First-principles data

K3AgBr2 (I4/mmm) by MACE-MPA-0 (machine-learned potential) => bulk elastic modulus 11 GPa
TaIr2 (P2/m) by DFT-PBEsol => density of states N(E) averaged over approximately E_F ± 0.4 eV 0.502 states/eV per atom
AgCuIn2Te4 (I-42m) by DFT-HSE06 => calculated E_g 0.71 eV
Mg2CdZn2Te5 (R3m) by DFT-PBEsol => electron band mass 0.10 m0